DFT results

hexagonal La2O3 with a bare (0001) surface, surface O atom (bonded to N of the adsorbate; 2.7 Å above the adsorbate-free surface's top heavy atom) beside reacted NF3 (split into NO (with O from the slab, on La and O) and 3 × F (on La)), coverage 0.83 per nm² by HSE06 ΔSCF on r²SCAN+rVV10 geometries (remark: its lab check passed, but had no case like this; other products may be lower; a little less sure, as it converged slowly) => binding energy E_b of the oxygen 1s level with respect to the vacuum level of the surface without adsorbates (calibrated to one measured line) 537.81 eV
TiN in Fm-3m, cleavage through a sheet of Zr on Ti sites in the (100) plane, 2.79 Zr per nm² or 1 per 4 primitive cells of the plane, neutral cell, cut between atomic planes 2.12 Å apart, with Ti and N outermost on both sides by PBEsol on rescaled r²SCAN geometries (remark: not checked against measurements) => E_seg per Zr atom (bulk → relaxed cleavage surface, negative values weaken cohesion) -0.49 eV, relative change in relaxed work of separation with respect to the pure crystal -7.5 %, Griffith work of fracture after relaxation (both fracture surfaces together) 2.75 J m-2
the transition state of the gas-phase ligand exchange WO2(CH3)Cl + Al(CH3)3 → WO2(CH3)2 + Al(CH3)2Cl, singlet path by ωB97X-D3(BJ) => incipient Al–Cl bond distance 4.00 Å, Al–Cl Mayer bond order (forming bond) 0.00
bare iridium (111) substrate, band of the skeletal bend at N bonded to two C, Hf and Ir (mixed with the skeletal bend at Hf bonded to three Ir and three N; the lower in wavenumber of 2 such; 2 modes per cell) at the reacting site after the step Hf(NMe2)4 → Hf(NMe2)3* + NMe2*, 1.0 nm² cell by rev-vdW-DF2 (remark: not checked against measurements; the product may have lower forms) => infrared band strength per cell for out-of-plane polarisation 2.3 km/mol
hydroxylated monoclinic HfO2(-111) with terminal and bridging OH densities of 2.3 and 2.3 nm⁻² respectively, gain peak (mostly the symmetric C-H stretch of CH3 bonded to C) in the infrared difference spectrum (after less before, reacting groups only, field normal to the surface, 20 cm-1 line width) of the step O-H* + AlEt3 → O-AlEt2* + C2H6, 1.3 nm² cell by r²SCAN+rVV10 (remark: such values missed their lab check in r2SCAN+rVV10; the product may have lower forms) => harmonic frequency 2973 cm-1
third intermediate in the aqueous cleavage of the Si-O bond of Si(OH)3-OC2H5 (a cluster model of deposited SiO2) by water, 3 further explicit waters, in pure water, associative path; at this point: adduct by ωB97M-V/SMD//B3LYP-D4 => Si–O(leaving group) Wiberg bond index 0.32, IAO partial charge of the central Si 1.88 e, IAO charge q(O) of the leaving atom -0.57 e
wurtzite aluminum nitride, Li–Ca defect pair (Li_Al–Ca_Al), charge -2, spin 1/2, about Cs symmetry, nucleus: Ca with 5 N at 2.16 to 2.78 Å, part of the defect, 2.16 Å from the atom with the most spin by PBEsol on HSE06 geometries => eQV_zz/h for ⁴³Ca 1.88 MHz, integrated spin magnetization in the atom's Voronoi volume 0.040 electrons
Mo3Al in Pm-3n, Au on Al's site by optB86b-vdW on r²SCAN geometries (remark: not checked against measurements) => solution energy of Au relative to bulk Au and bulk Al 1.55 eV
tetragonal PbTiO3 in P4mm, interstitial Co by hybrid DFT (HSE06) => d_min(Co–O), q = 0 2.02 Å, d_min(Co–O), q = -1 1.96 Å
substitutional potassium on an tantalum site in a-Ru37Ta37N26, mean over sites by RPBE on r²SCAN geometries (remark: not checked against measurements; a learned potential made the glass; only 1 site gave a value; sites were chosen for an easy hop of the host's atom) => energy barrier for hopping into an adjacent Ta vacancy 0.23 eV, ΔQ relative to Ta self-diffusion (ΔE_m − E_b, vacancy mechanism, E_b > 0 for attraction) -1.39 eV
tungsten disulfide, tungsten recoil atom, 2H polytype, bonded to 6 S, 150-atom cell at 0 K, at r2SCAN+rVV10's lattice, kicked along [-0.32 1 -0.68 -0.47], 16° from pointing at a bonded neighbour, on a line that passes 0.7 Å from the S atom 2.3 Å ahead, one trajectory after a recoil of 18.8 eV by r²SCAN molecular dynamics => number of surviving S vacancies 0.00, number of surviving W vacancies 1, total number of atoms left in interstitial, off-lattice or antisite positions 1, number of replacement atoms (excluding antisites) 0.00, final PKA displacement 3.0 Å
Mo diffusion along the (21-31) twin boundary in hcp Ru by RPBE (remark: the same calculation in r2SCAN missed its lab check) => [-12-1-3] diffusion activation energy, migration plus any defect formation 2.79 eV, activation energy including any defect formation (in the plane, perpendicular to [-12-1-3]) 3.12 eV, activation energy in the easiest direction minus the bulk value -2.11 eV, activation energy of the triple product sδD_gb minus that of bulk diffusion (easiest direction) -2.38 eV
amorphous 4:1:1 indium-gallium-zinc oxide, Zn atom (bonded to 4 O; to 5 O without the defect; 2.51 Å from the defect) at an O vacancy (charge +2; the missing O was bonded to 3 In and 2 Zn; nearest metals In at 2.3 Å, Zn at 2.5 Å, In at 2.5 Å, Zn at 2.5 Å and In at 2.6 Å) by HSE06 on r²SCAN geometries (remark: such values missed their lab check; a learned potential made the glass; includes a lasting rearrangement of the glass) => nuclear quadrupole coupling constant C_Q of ⁶⁷Zn 19.6 MHz
excess Bi atom in non-crystalline Ti47N33O20, relaxed from the largest voids, mean over sites by RPBE on r²SCAN geometries (remark: the same calculation in r2SCAN missed its lab check; a learned potential made the glass; other atoms move most in some hops; single hops understate the barrier to diffusion) => lowest single-hop migration barrier 2.21 eV, insertion energy at the transition state of the easiest hop, with respect to bulk Bi 4.49 eV
bare (111)-oriented Cu2O surface, recoil ejection of Cu from the surface, kick along the outward normal to the Cu atom, which has 1 Cu-O bond to the surface and lies 1.23 Å below the highest atom, 1.24 nm² cell at 0 K by PBEsol on r²SCAN geometries (remark: not checked against measurements) => energy to remove a neutral Cu atom to infinity without relaxation 3.80 eV
amorphous InGaO_x (In/Ga = 1/5), Ga atom (bonded to 5 O; 3.81 Å from the defect) at an O vacancy (charge +2; the missing O was bonded to 3 Ga; nearest metals Ga at 1.8 Å, Ga at 2.3 Å, Ga at 2.4 Å, Ga at 2.5 Å and In at 3.5 Å) by DFT (r2SCAN) (remark: such values missed their lab check; a learned potential made the glass) => C_Q(⁷¹Ga) 10.1 MHz, EFG asymmetry parameter η 0.60
bare GaN(10-10), surface Ga atom (bonded to 3 N, and to Cl of the adsorbate; 0.1 Å below the adsorbate-free surface's top heavy atom) beside reacted AlMe2Cl (split into CH3AlCl (on Ga and N) and CH3 (on Ga)), coverage 1.01 per nm² by PBEsol ΔSCF on r²SCAN+rVV10 geometries (remark: its lab check passed, but had no case like this; other products may be lower) => Ga 2p3/2 binding energy shift relative to the substrate peak 0.47 eV
NiAl(110) with 4.3 Br per nm² on its terrace, etch step *NiBr + *Br → NiBr2(g) (the Ni is an adatom, and takes Br from the terrace), 0.92 nm² cell by r²SCAN+rVV10 (remark: not checked against measurements; a structure isn't fully relaxed; the open-shell product is less sure) => energy change on desorption of the gaseous product 2.74 eV
adsorbed HI on Pt(111) by rev-vdW-DF2 (remark: this method missed its lab check; some starts fell apart, so it may be short-lived) => adsorption energy E_ads (negative = bound) -0.72 eV
(101) surface of α-cristobalite SiO2 with a single-silanol density of 4.9 nm⁻², Cl atom (in C2H6ClO3Si; bonded to Si) of the adsorbed product of the step O-SiMe2Cl* + O3 → O-SiMeCl(OOOMe)* (earlier: SiMe2Cl2 binds at O-H and loses Cl as HCl), coverage 0.61 per nm² by HSE06 ΔSCF on r²SCAN+rVV10 geometries (remark: its lab check passed, but had no case like this; the product may have lower forms) => binding energy E_b of the chlorine 2p3/2 level with respect to the vacuum level of the surface without adsorbates (calibrated to one measured line) 205.59 eV
amorphous GaZnO_x (Ga/Zn = 2/1), O atom (bonded to 2 Ga and 1 Zn; 3.51 Å from the defect) at interstitial H (charge +1; as a hydroxyl; nearest metals Zn at 2.4 Å, Ga at 2.5 Å, Ga at 2.8 Å, Ga at 2.8 Å and Ga at 2.9 Å) by DFT (r2SCAN) (remark: not checked against measurements; a learned potential made the glass; includes a lasting rearrangement of the glass; without the cell's charged background, about 0.2 eV higher per unit of positive charge; with the core hole its sign may differ) => initial-state O 1s core-level shift (CLS) from the mean O binding energy in the defect-free film -0.66 eV, initial-state contribution to the O 1s binding energy shift, referenced to the same atom with no defect present -0.03 eV
V_As defect in the vicinity of the interface between HfO2 and the Ga-terminated (001) surface of GaAs, 1.8 Å into the GaAs from interface 1, the upper cation-terminated (001) face of GaAs against HfO2, at a site bonded to 4 Ga by hybrid DFT (HSE06) (remark: one site in one model; the defect moves or rebonds away from this site) => spin-only total magnetic moment of the supercell, charge state -3 0.00 Bohr magnetons, minimum gallium–gallium separation across the vacancy in the -3 charge state 2.43 Å
wurtzite ZnO(0001) capacitor with W-terminated WN(0001) electrodes under short-circuit boundary conditions, 8 cation planes thick, NiAs-type WN strained to fit the film, single domain by r²SCAN+rVV10 (remark: not checked against measurements; an interface reacted) => ε_zz at the film center (relative to bulk at the same in-plane lattice) -0.4 %
Mo diffusion along the coincidence interface of Ru(0001) with O-terminated α-quartz SiO2(0001), matched at 13:4 surface cells, rotated by 13.9°, SiO2 strained by -0.9% and -0.9% by DFT (r2SCAN) (remark: this method missed its lab check; an idealized interface; a lower path may exist) => [2-1-10] diffusion activation energy, migration plus any defect formation 3.37 eV, [01-10] diffusion activation energy, migration plus any defect formation 3.37 eV
product complex of the gas-phase ligand exchange Rh(C2H4)2(acac) + SiH3N(CH3)2 → Rh(N(CH3)2)(C2H4)2 + SiH3OC(CH3)(CHC(CH3)(O)), singlet; acac: acetylacetonate by PBE0-D3(BJ)//ωB97X-D3(BJ) (remark: not checked against measurements) => H − H(separated reactants) at 298 K -16.5 kJ mol⁻¹
amorphous InZnO_x (In/Zn = 1/3), H atom (neighbours Zn at 1.59 Å (which has 3 O), Zn at 1.88 Å (4 O); nearest O at 2.40 and 2.59 Å) at an O vacancy with one H 3.9 Å away (charge -1; as H on metal; the missing O was bonded to 1 In and 3 Zn; the metals nearest to the vacant site are Zn at 1.5 Å, Zn at 1.7 Å, Zn at 1.8 Å, Zn at 2.6 Å and Zn at 2.9 Å) by DFT (r2SCAN) (remark: such values missed their lab check, which had only other elements; a learned potential made the glass; metals trap two of the electrons, and in HSE06 such forms are almost never as stable as charge +1) => ²H QCC (C_Q) 0.078 MHz, EFG asymmetry parameter η 0.06
reaction AlH(CH3)2* → AlH(CH3)* + CH3* on Al-terminated Al3Ta(110) whose surface already holds 8.6 CH3O per nm², 1.4 nm² cell by RPBE//rev-vdW-DF2 (remark: the surface itself rearranges; the layer rearranges into a lower form than its reference; an adsorbed state may be short-lived; the layer rearranges into a higher form than its reference, and a lower one may exist; the layer has a lower arrangement that the search missed; only an estimate, as no saddle converged) => transition-state energy relative to the separately adsorbed products 1.15 eV
the reaction CH3CH(CH3)NC(CH3)N* → CH3CH(CH3)NCCH3* + N* on Al/Cu-terminated θ-CuAl2(101) by optB88-vdW//rev-vdW-DF2 (remark: the same calculation in rev-vdW-DF2 missed its lab check; the surface itself rearranges) => reaction barrier measured from the adsorbed reactant 1.01 eV
gas-phase ligand exchange Sc(acac)3 + BH3 → ScH(acac)2 + BH2OC(CH3)(CHC(CH3)(O)), acac: acetylacetonate by transition-state theory with Eckart tunneling on ωB97M-V//ωB97X-D3(BJ) (remark: not checked against measurements) => log₁₀ reaction probability per collision (100 °C, high-pressure limit) -18.7, log₁₀ reaction probability per collision (200 °C, high-pressure limit) -15.8, log₁₀ reaction probability per collision (300 °C, high-pressure limit) -14.0, log₁₀ reaction probability per collision (400 °C, high-pressure limit) -12.6
GaP in F-43m, recoiling Ga atom, bonded to 4 P, 144-atom cell at 0 K, kicked along [1 1 0.17], 28° from pointing at a bonded neighbour, on a line that passes 0.5 Å from the Ga atom 3.8 Å ahead, one trajectory after a recoil of 35.7 eV by r²SCAN molecular dynamics => PKA displacement at t = 5.7 fs 0.56 Å, PKA displacement at t = 8.06 fs 0.78 Å, PKA displacement at t = 11.87 fs 1.11 Å, PKA displacement at t = 17.62 fs 1.55 Å, PKA displacement at t = 26.13 fs 2.11 Å, PKA displacement at t = 38.09 fs 2.63 Å
gas-phase reaction CoCp2 + Si(OCH3)(OSiH3)3 → Co(CH3O)Cp + Si(OSiH3)3(cyclo[CHCHCHCHCH]), second reactant: a molecular model of a methoxy group; surface modeled: silica by transition-state theory with Eckart tunneling on PBE0-D3(BJ)//ωB97X-D3(BJ) (remark: not checked against measurements; another of the model's groups binds in the highest saddle, which may lie too low; needs a change of spin, so may be far slower; another path, which needs no crossing of spins, may set the rate) => log₁₀ of the high-pressure limiting rate coefficient in cm³ molecule⁻¹ s⁻¹ for the quartet channel at 100 °C -33.6, log₁₀ of the high-pressure limiting rate coefficient in cm³ molecule⁻¹ s⁻¹ for the quartet channel at 200 °C -30.0, log₁₀ of the high-pressure limiting rate coefficient in cm³ molecule⁻¹ s⁻¹ for the quartet channel at 300 °C -27.5, log₁₀ of the high-pressure limiting rate coefficient in cm³ molecule⁻¹ s⁻¹ for the quartet channel at 400 °C -25.8
amorphous Ga-Zn oxide (Ga:Zn = 1:1), Ga atom (bonded to 4 O at 1.81 to 1.93 Å), defect-free, quenched sample 7 by r²SCAN with semicore states (remark: such values missed their lab check; a learned potential made the glass) => C_Q(⁷¹Ga) 18.6 MHz